First-principles data

| crystal | symmetry | method | result |
|---|---|---|---|
| orthorhombic CrRb₂Se₃ | Cmcm, orthorhombic | r2SCAN+rVV10 | Cr atomic magnetic moment μ(Cr) 2.34 μ_B |
| triclinic Mn₅O₂₄P₆V | P1, triclinic | r2SCAN+U | V atomic magnetic moment μ(V) -0.83 μ_B |
| monoclinic AcNa₂PuSe₄ | P2/m, monoclinic | r2SCAN+rVV10 | Pu atomic magnetic moment μ(Pu) 4.85 μ_B |
| hexagonal NiPPu | P6₃/mmc, hexagonal | DFT-r2SCAN | Pu atomic magnetic moment μ(Pu) 4.80 μ_B; Ni atomic magnetic moment μ(Ni) -0.22 μ_B; P atomic magnetic moment μ(P) -0.08 μ_B |
| Li2PaPuCl8 | P-1 | r2SCAN+U | Pa atomic magnetic moment μ(Pa) 1.22 μ_B; Pu atomic magnetic moment μ(Pu) 5.19 μ_B |
| RbMnPaSe3 | Cmcm | r2SCAN+rVV10 | Mn atomic magnetic moment μ(Mn) 3.84 μ_B; Pa atomic magnetic moment μ(Pa) -1.04 μ_B |
| orthorhombic Co₂GaIn₂ | Immm, orthorhombic | DFT-r2SCAN | Co atomic magnetic moment μ(Co) 1.29 μ_B; In atomic magnetic moment μ(In) -0.03 μ_B; Ga atomic magnetic moment μ(Ga) -0.05 μ_B |
| cubic CuNiRhSn | F4̄3m, cubic | DFT-r2SCAN | Ni atomic magnetic moment μ(Ni) 0.12 μ_B; Rh atomic magnetic moment μ(Rh) 0.08 μ_B |
| NpAm6O12 | R-3 | r2SCAN+U | Np atomic magnetic moment μ(Np) 2.03 μ_B; Am atomic magnetic moment μ(Am) 5.23 μ_B |
| Ca2NiPtO6 | P21/c | r2SCAN+U | Ni atomic magnetic moment μ(Ni) 1.55 μ_B; Pt atomic magnetic moment μ(Pt) -0.47 μ_B |
| monoclinic BaF₇FeMn | P2₁/c, monoclinic | r2SCAN+U | Mn atomic magnetic moment μ(Mn) 4.20 μ_B; Fe atomic magnetic moment μ(Fe) -4.04 μ_B |
| monoclinic Cs₂Np₂Se₆V | C2/m, monoclinic | r2SCAN+rVV10 | Np atomic magnetic moment μ(Np) 3.20 μ_B; V atomic magnetic moment μ(V) 2.33 μ_B |